crystal	symmetry	case	experimental value	functional	result
Cs2GaNaOS2	P21/c	temperature: 300	-	Boltzmann equation in PET-MAD, on a structure that the potential relaxed and DFT didn't	coherence (tunnelling) conductivity normalised to total κ_L at 300 K (BTE, MLIP force constants) 38.91 %; 4ph share of the total scattering rate of heat-carrying phonons at 300 K (phonon BTE with an ML potential) 10.5 %; cutoff MFP giving half of the total lattice thermal conductivity at 300 K by the BTE with a machine-learned force field 7.6 nm; lattice thermal conductivity κ_a at 300 K (Boltzmann transport, ML potential) 0.31 W/m·K; bb component of the lattice thermal conductivity tensor at 300 K (BTE with MLIP force constants) 0.47 W/m·K; lattice thermal conductivity κ_L in the c direction at 300 K from the phonon BTE with a machine learning interatomic potential 0.55 W/m·K
Al7GeSc3Zn	P-1	(20-1) facet	-	r2SCAN	E_surf 1.21 J m⁻²
Be3Se2Te	Cmc21	temperature: 300	-	r2SCAN+rVV10	lattice thermal conductivity along the most conductive direction at 300 K (BTE, r2SCAN) 44.53 W/m·K; κ_L (avg., isotopically pure, 300 K, r2SCAN-BTE) 67.85 W/m·K; 4-phonon to total scattering rate ratio for heat-carrying modes (phonon BTE, r2SCAN, 300 K) 5.8 %; thermal-conductivity-weighted median phonon mean free path at 300 K from r2SCAN BTE calculations 168.8 nm; BTE-calculated LTC along the a axis at 300 K using r2SCAN 36.70 W/m·K; b-axis lattice thermal conductivity at 300 K from the Boltzmann transport equation with r2SCAN 39.36 W/m·K
MgO4W	P-43m	-	-	r2SCAN+U	magnetic moment per atom 0.00 μB/atom
Bi8PbSe	Imm2	-	-	r2SCAN+rVV10	volume per atom 34.2 Å³/atom
TiP-type HfP	-	-	-	r2SCAN	volume per atom 18.0 Å³/atom
Ca3O7Ti2	Pnma	-	Ca3O7Ti2 (Cmc21): formation enthalpy -3950.5 kJ/mol (298 K)	r2SCAN	E_f -3.41 eV atom⁻¹
CoNiBe2	P4/mmm	(102) surface, no spin	-	r2SCAN	E_vac − E_F 5.03 eV